First-principles data

crystal; system; theory; ²⁷Al quadrupolar coupling constant [MHz]; N↑ − N↓ in the atom's Voronoi cell [electrons]
AlN (aluminum nitride); Ge-for-Al substitution adjacent to a Li-for-Al substitution (Ge_{Al}–Li_{Al}), charge 0, spin 1/2, about Cs symmetry, nucleus: Al with 4 N at 1.87 to 1.91 Å, 1.89 Å from the atom with the most spin, mean of 2 alike; DD-PBE0 on HSE06 geometries; 5.48; -0.003